Formula, Symmetry, Theory, Result
BaAu₂P, "I4̄m2, tetragonal", r²SCAN+rVV10, plasma frequency ωp 3.32 eV; root-mean-square Fermi velocity 4.92 ×10⁵ m/s; ρλ 23.3 ×10⁻¹⁶ Ω m²; smallest principal plasma frequency 2.77 eV; highest plasma frequency ωp in any direction 4.20 eV; resistivity–mean free path product along the best axis 17.2 ×10⁻¹⁶ Ω m²
Sc₂IrGa₈, "P4/mmm, tetragonal", DFT (r2SCAN), plasma frequency ωp 5.14 eV; root-mean-square Fermi velocity 7.41 ×10⁵ m/s; ρλ 14.5 ×10⁻¹⁶ Ω m²; smallest principal plasma frequency 4.14 eV; highest plasma frequency ωp in any direction 5.58 eV; resistivity–mean free path product along the best axis 12.7 ×10⁻¹⁶ Ω m²
beta-CeIr₂Si₂, -, DFT (r2SCAN), plasma frequency ωp 3.08 eV; root-mean-square Fermi velocity 3.23 ×10⁵ m/s; ρλ 19.1 ×10⁻¹⁶ Ω m²; smallest principal plasma frequency 1.02 eV; highest plasma frequency ωp in any direction 3.70 eV; resistivity–mean free path product along the best axis 13.3 ×10⁻¹⁶ Ω m²
SrRhAs₂, "Cmcm, orthorhombic", DFT (r2SCAN), plasma frequency ωp 4.02 eV; root-mean-square Fermi velocity 4.94 ×10⁵ m/s; ρλ 16.9 ×10⁻¹⁶ Ω m²; smallest principal plasma frequency 2.21 eV; highest plasma frequency ωp in any direction 4.68 eV; resistivity–mean free path product along the best axis 12.5 ×10⁻¹⁶ Ω m²
Cu₄Au, "C2/m, monoclinic", DFT (r2SCAN), plasma frequency ωp 7.56 eV; root-mean-square Fermi velocity 10.3 ×10⁵ m/s; ρλ 9.15 ×10⁻¹⁶ Ω m²; smallest principal plasma frequency 6.82 eV; highest plasma frequency ωp in any direction 8.07 eV; resistivity–mean free path product along the best axis 8.21 ×10⁻¹⁶ Ω m²
Ba₂LaMg, "P4mm, tetragonal", DFT (r2SCAN), plasma frequency ωp 1.69 eV; root-mean-square Fermi velocity 2.38 ×10⁵ m/s; ρλ 46.7 ×10⁻¹⁶ Ω m²; smallest principal plasma frequency 0.95 eV; highest plasma frequency ωp in any direction 1.95 eV; resistivity–mean free path product along the best axis 35.7 ×10⁻¹⁶ Ω m²
BaMgZn, "C2/m, monoclinic", DFT (r2SCAN), plasma frequency ωp 3.27 eV; root-mean-square Fermi velocity 3.91 ×10⁵ m/s; ρλ 19.7 ×10⁻¹⁶ Ω m²; smallest principal plasma frequency 2.41 eV; highest plasma frequency ωp in any direction 4.00 eV; resistivity–mean free path product along the best axis 13.5 ×10⁻¹⁶ Ω m²
La₇Ru₂Ge₂, "Imm2, orthorhombic", DFT (r2SCAN), plasma frequency ωp 1.58 eV; root-mean-square Fermi velocity 1.88 ×10⁵ m/s; ρλ 40.0 ×10⁻¹⁶ Ω m²; smallest principal plasma frequency 0.97 eV; highest plasma frequency ωp in any direction 2.10 eV; resistivity–mean free path product along the best axis 23.8 ×10⁻¹⁶ Ω m²
Sc₂ZrAs₂, "P4/mbm, tetragonal", DFT (r2SCAN), plasma frequency ωp 2.41 eV; root-mean-square Fermi velocity 2.90 ×10⁵ m/s; ρλ 26.5 ×10⁻¹⁶ Ω m²; smallest principal plasma frequency 2.14 eV; highest plasma frequency ωp in any direction 2.86 eV; resistivity–mean free path product along the best axis 18.8 ×10⁻¹⁶ Ω m²
Ni₂RhZn₆, "P3̄m1, trigonal", DFT (r2SCAN), plasma frequency ωp 5.29 eV; root-mean-square Fermi velocity 5.18 ×10⁵ m/s; ρλ 10.6 ×10⁻¹⁶ Ω m²; smallest principal plasma frequency 4.40 eV; highest plasma frequency ωp in any direction 5.68 eV; resistivity–mean free path product along the best axis 9.34 ×10⁻¹⁶ Ω m²
NpRh₂Si₂, "I4/mmm, tetragonal", DFT (r2SCAN), plasma frequency ωp 3.50 eV; root-mean-square Fermi velocity 3.82 ×10⁵ m/s; ρλ 16.6 ×10⁻¹⁶ Ω m²; smallest principal plasma frequency 3.15 eV; highest plasma frequency ωp in any direction 4.11 eV; resistivity–mean free path product along the best axis 12.9 ×10⁻¹⁶ Ω m²
Ca₆Au₅P, "Cmmm, orthorhombic", DFT (r2SCAN), plasma frequency ωp 3.67 eV; root-mean-square Fermi velocity 5.32 ×10⁵ m/s; ρλ 21.1 ×10⁻¹⁶ Ω m²; smallest principal plasma frequency 2.68 eV; highest plasma frequency ωp in any direction 4.40 eV; resistivity–mean free path product along the best axis 15.9 ×10⁻¹⁶ Ω m²
PuWN₃, "R3c, rhombohedral", DFT (r2SCAN), plasma frequency ωp 0.40 eV; root-mean-square Fermi velocity 1.47 ×10⁵ m/s; ρλ 649 ×10⁻¹⁶ Ω m²; smallest principal plasma frequency 0.39 eV; highest plasma frequency ωp in any direction 0.41 eV; resistivity–mean free path product along the best axis 629 ×10⁻¹⁶ Ω m²
YCoRu, Imma, DFT (r2SCAN), plasma frequency ωp 3.73 eV; root-mean-square Fermi velocity 4.00 ×10⁵ m/s; ρλ 15.2 ×10⁻¹⁶ Ω m²; smallest principal plasma frequency 3.08 eV; highest plasma frequency ωp in any direction 4.18 eV; resistivity–mean free path product along the best axis 12.4 ×10⁻¹⁶ Ω m²
antiperovskite Mn3InN, Pm-3m, DFT (r2SCAN), plasma frequency ωp 4.31 eV; root-mean-square Fermi velocity 4.32 ×10⁵ m/s; ρλ 12.3 ×10⁻¹⁶ Ω m²; charge-current spin polarization Pj 18 %
Hf3Fe2Zn3, P-62m, DFT (r2SCAN), plasma frequency ωp 3.47 eV; root-mean-square Fermi velocity 3.70 ×10⁵ m/s; ρλ 17.4 ×10⁻¹⁶ Ω m²; smallest principal plasma frequency 1.98 eV; highest plasma frequency ωp in any direction 5.31 eV; resistivity–mean free path product along the best axis 7.90 ×10⁻¹⁶ Ω m²
Ti₅CoPd₄, "Pmm2, orthorhombic", DFT (r2SCAN), plasma frequency ωp 3.19 eV; root-mean-square Fermi velocity 2.58 ×10⁵ m/s; ρλ 13.7 ×10⁻¹⁶ Ω m²; smallest principal plasma frequency 2.67 eV; highest plasma frequency ωp in any direction 3.79 eV; resistivity–mean free path product along the best axis 9.93 ×10⁻¹⁶ Ω m²
Nb₂Cu₂GeSi, "P4mm, tetragonal", DFT (r2SCAN), plasma frequency ωp 2.44 eV; root-mean-square Fermi velocity 4.42 ×10⁵ m/s; ρλ 38.7 ×10⁻¹⁶ Ω m²
Ti₆IrAs₂, "P6̄2m, hexagonal", DFT (r2SCAN), plasma frequency ωp 2.30 eV; root-mean-square Fermi velocity 2.27 ×10⁵ m/s; ρλ 23.7 ×10⁻¹⁶ Ω m²; smallest principal plasma frequency 1.51 eV; highest plasma frequency ωp in any direction 3.37 eV; resistivity–mean free path product along the best axis 12.3 ×10⁻¹⁶ Ω m²
TiW2, I4/mmm, DFT (r2SCAN), plasma frequency ωp 6.05 eV; root-mean-square Fermi velocity 4.81 ×10⁵ m/s; ρλ 7.09 ×10⁻¹⁶ Ω m²; smallest principal plasma frequency 4.20 eV; highest plasma frequency ωp in any direction 6.78 eV; resistivity–mean free path product along the best axis 5.71 ×10⁻¹⁶ Ω m²
Ti₂Ir₅AlB₂, "P4/mbm, tetragonal", DFT (r2SCAN), plasma frequency ωp 3.15 eV; root-mean-square Fermi velocity 3.50 ×10⁵ m/s; ρλ 18.2 ×10⁻¹⁶ Ω m²; smallest principal plasma frequency 0.92 eV; highest plasma frequency ωp in any direction 5.29 eV; resistivity–mean free path product along the best axis 6.54 ×10⁻¹⁶ Ω m²
Pd₂CuAl, "I4/mmm, tetragonal", DFT (r2SCAN), plasma frequency ωp 7.12 eV; root-mean-square Fermi velocity 10.8 ×10⁵ m/s; ρλ 10.6 ×10⁻¹⁶ Ω m²; smallest principal plasma frequency 6.08 eV; highest plasma frequency ωp in any direction 8.84 eV; resistivity–mean free path product along the best axis 7.03 ×10⁻¹⁶ Ω m²
Sc₆Ag₅Zn, "Cmmm, orthorhombic", DFT (r2SCAN), plasma frequency ωp 4.17 eV; root-mean-square Fermi velocity 4.43 ×10⁵ m/s; ρλ 13.2 ×10⁻¹⁶ Ω m²; smallest principal plasma frequency 4.08 eV; highest plasma frequency ωp in any direction 4.29 eV; resistivity–mean free path product along the best axis 12.7 ×10⁻¹⁶ Ω m²
Mg₅Ag₂, "C2/c, monoclinic", DFT (r2SCAN), plasma frequency ωp 6.15 eV; root-mean-square Fermi velocity 9.77 ×10⁵ m/s; ρλ 13.6 ×10⁻¹⁶ Ω m²; smallest principal plasma frequency 5.83 eV; highest plasma frequency ωp in any direction 6.53 eV; resistivity–mean free path product along the best axis 12.4 ×10⁻¹⁶ Ω m²
CrFeNi, "I4mm, tetragonal", DFT (r2SCAN), plasma frequency ωp 2.02 eV; root-mean-square Fermi velocity 2.17 ×10⁵ m/s; ρλ 30.8 ×10⁻¹⁶ Ω m²; smallest principal plasma frequency 1.73 eV; highest plasma frequency ωp in any direction 2.15 eV; resistivity–mean free path product along the best axis 26.7 ×10⁻¹⁶ Ω m²
Cs₃CdBr₆, "Cmc2₁, orthorhombic", r²SCAN+rVV10, plasma frequency ωp 2.03 eV; root-mean-square Fermi velocity 12.2 ×10⁵ m/s; ρλ 145 ×10⁻¹⁶ Ω m²; smallest principal plasma frequency 0.01 eV; highest plasma frequency ωp in any direction 3.52 eV; resistivity–mean free path product along the best axis 48.5 ×10⁻¹⁶ Ω m²
Sc₆Ge₂PSe₃, "C2/m, monoclinic", DFT (r2SCAN), plasma frequency ωp 3.14 eV; root-mean-square Fermi velocity 6.11 ×10⁵ m/s; ρλ 31.6 ×10⁻¹⁶ Ω m²; smallest principal plasma frequency 2.74 eV; highest plasma frequency ωp in any direction 3.44 eV; resistivity–mean free path product along the best axis 27.0 ×10⁻¹⁶ Ω m²
Ba₂CuZn₃Sn₄, "P4̄m2, tetragonal", DFT (r2SCAN), plasma frequency ωp 3.68 eV; root-mean-square Fermi velocity 6.82 ×10⁵ m/s; ρλ 26.4 ×10⁻¹⁶ Ω m²; smallest principal plasma frequency 2.92 eV; highest plasma frequency ωp in any direction 4.01 eV; resistivity–mean free path product along the best axis 22.4 ×10⁻¹⁶ Ω m²
Ca₈PtZn₂, "Cm, monoclinic", DFT (r2SCAN), plasma frequency ωp 2.43 eV; root-mean-square Fermi velocity 3.14 ×10⁵ m/s; ρλ 28.4 ×10⁻¹⁶ Ω m²; smallest principal plasma frequency 2.10 eV; highest plasma frequency ωp in any direction 2.63 eV; resistivity–mean free path product along the best axis 25.8 ×10⁻¹⁶ Ω m²
Ni₇Al₃, "C2/m, monoclinic", DFT (r2SCAN), plasma frequency ωp 2.72 eV; root-mean-square Fermi velocity 2.45 ×10⁵ m/s; ρλ 18.8 ×10⁻¹⁶ Ω m²; smallest principal plasma frequency 2.37 eV; highest plasma frequency ωp in any direction 3.16 eV; resistivity–mean free path product along the best axis 15.7 ×10⁻¹⁶ Ω m²
Th₆Cd₇, "Pbam, orthorhombic", DFT (r2SCAN), plasma frequency ωp 1.89 eV; root-mean-square Fermi velocity 2.29 ×10⁵ m/s; ρλ 34.0 ×10⁻¹⁶ Ω m²; smallest principal plasma frequency 1.69 eV; highest plasma frequency ωp in any direction 2.20 eV; resistivity–mean free path product along the best axis 25.7 ×10⁻¹⁶ Ω m²
ScZnSn, P63/mmc, DFT (r2SCAN), plasma frequency ωp 2.32 eV; root-mean-square Fermi velocity 4.94 ×10⁵ m/s; ρλ 45.7 ×10⁻¹⁶ Ω m²; smallest principal plasma frequency 2.00 eV; highest plasma frequency ωp in any direction 2.47 eV; resistivity–mean free path product along the best axis 40.8 ×10⁻¹⁶ Ω m²